When a single Ru adatom on Mo(110) with Ti in a quarter of its top layer is calculated with RPBE (remark: the same calculation in r2SCAN+rVV10 missed its lab check on metal adatoms; the added element's arrangement is assumed), the energy change on adsorbing an isolated atom on the surface (negative if bound) is -5.811 eV. When AlHF(ads) → AlH(ads) + F(ads) on Al-terminated Al3Ta(110) is calculated with rev-vdW-DF2, the Al-F separation at the saddle point for the dissociating bond is 2.50 Å, the magnitude of the TS imaginary frequency with the slab atoms held fixed is 116 cm⁻¹, the total net Bader charge of the adsorbed species in the TS geometry is -0.64 e and the E_ZPE(TS) − E_ZPE(IS) is -0.03 eV. We ran PBE0-D3(BJ) on gaseous SiMe3(CH2SiMe3) and found that its dipole moment is 0.15 D, its energy of the highest occupied molecular orbital is -7.72 eV, its computed HOMO-LUMO separation is 7.41 eV, its zero-point vibrational energy (ZPVE) is 654.0 kJ mol⁻¹, its entropy at 298 K and standard pressure is 516 J/(mol K) and its strongest IR band position (harmonic) is 858 cm⁻¹. When Si-doped GaN (P63mc, 2.78% of N sites substituted, 1.2×10²¹ cm⁻³) (periodic charge-neutral doping, pristine r2SCAN lattice constants, SOC not included) is calculated with HSE06 on r2SCAN geometries (remark: not checked against measurements; the valence band edge is ill-defined), the computed mean energy of the lowest minority-spin impurity band in the gap (above the valence band edge) is 0.83 eV, the computed bottom of the lowest minority-spin impurity band in the gap (above the valence band edge) is 0.75 eV, the computed top of the lowest minority-spin impurity band in the gap (above the valence band edge) is 0.86 eV, the fractional occupancy of the lowest in-gap impurity band in the minority spin channel is 100 %, the share on Si of the lowest minority-spin impurity band in the gap is 23 % and the proportion of the lowest in-gap impurity band localised on the neighbours of Si (minority spin) is 28 %. When gaseous CH2(SiH3)2 (name: 1,3-disilapropane) is calculated with ωB97M-V//ωB97X-D3(BJ), the cation energy change on optimisation from the neutral molecule's geometry is -0.98 eV. We ran optB88-vdW//rev-vdW-DF2 on the surface reaction Ir(acac)2(ads) + O(ads) → Ir(CH3C(O)CC(CH3)O)(acac)(ads) + OH(ads) on Ir(211) (acac: acetylacetonate) (remark: the same calculation in rev-vdW-DF2 missed its lab check; the barrier may be too low, as DFT didn't follow the whole path; the barrier may be far too high, as the path may not begin at the reactant's lowest pose) and found that its Ea relative to separately adsorbed reactants is 2.11 eV. When the surface reaction CH3CH(CH3)CHC(CH3)CH3_ads → CH3C(CH3)CHC(CH3)CH3_ads + H_ads on single-crystal Ru(0001) is calculated with harmonic transition-state theory on r2SCAN+rVV10//rev-vdW-DF2 (remark: the same calculation in rev-vdW-DF2 missed its lab check on barriers), the log10 of the forward rate constant in s⁻¹ at 200 °C is 12.1, the log10 of the forward rate constant in s⁻¹ at 300 °C is 12.3, the log10 of the forward rate constant in s⁻¹ at 400 °C is 12.4, the log10 kb (s⁻¹ per site, unit coverages) at 300 °C is 5.8 and the log10 of the reactive sticking coefficient at 300 °C is 0.0. When Al(CH3)2* dissociation to Al(CH3)* + CH3* on Al3Ti(110)-Al is calculated with rev-vdW-DF2 (remark: this method missed its lab check; no saddle, as the path falls straight to the products; the top lies below the separated reactants or products), the energy barrier of the proposed pathway from the adsorbed reactant is 0.03 eV.